We ran optB88-vdW on AlCdF5 (space group Immm) and found that its calculated smallest direct gap is 4.543 eV.
When ordered Mg0.6Hg0.2Zn0.2S (space group R3m) is calculated with SCAN, the calculated smallest direct gap is 1.543 eV.
We ran evGW0@r2SCAN on CO2 (space group Pbcn) (at 4.5 GPa) and found that its calculated smallest direct gap is 10.94 eV.
We ran HSE06 hybrid DFT on SnBa2I6 (space group R-3m) (lattice parameters set to Sr2SnI6 values) and found that its calculated smallest direct gap is 2.737 eV.
When CI3F (space group Pnma) (pressure: 4.5 GPa) is calculated with r2SCAN0, the calculated smallest direct gap is 3.476 eV.
When ordered PbHf0.5Ti0.5O3 (space group P4/mmm) is calculated with evGW0@r2SCAN, the calculated smallest direct gap is 2.679 eV.
When Zn7Se5Te2 (space group R3m) is calculated with GW (G0W0@r2SCAN), the calculated smallest direct gap is 1.778 eV.
When Pb7Se3Te4 (space group R-3m) (+1.6% uniaxial strain along [0001]) is calculated with DFT (PBEsol), the calculated smallest direct gap is 0.459 eV.